Simulation summary

crystal & symmetry & theory & remark & ΔH_mix relative to Rh3CuAl2 (P4/mmm) and Rh3NiAl2 (P4/mmm) [meV per atom] \\
\hline
Rh6CuNiAl4 & I4/mmm & PBEsol & doubtful: the cell and its end members may not have kept one structure & -0.800 \\